compound & system & theory & O 2p share of the orbital emptied by vertical ionization [%] & Ga 4p share of the orbital emptied by vertical ionization [%] & root-mean-square radius of the orbital emptied by vertical ionization [Å] \\
\hline
gaseous Ga(O)H & name: hydridooxogallium & ωB97M-V//ωB97X-D3(BJ) & 85 & 12 & 1.1 \\